| Formula | System | Theory | Result |
|---|---|---|---|
| half-Heusler BiNiGd | at 600 K | r2SCAN | median heat-carrier MFP 12 nm; v_median of heat-carrying phonons 2.0 km/s; median phonon lifetime (heat-carrying modes) 5.8 ps |
| alpha-HgS | - | r2SCAN+rVV10 and r2SCAN | peak electromechanical coupling k² of the shear thickness mode 7.0 %; largest effective transverse piezoelectric coefficient of a clamped film 0.52 C/m2; maximum thin-film energy harvesting figure of merit 2.1 GPa |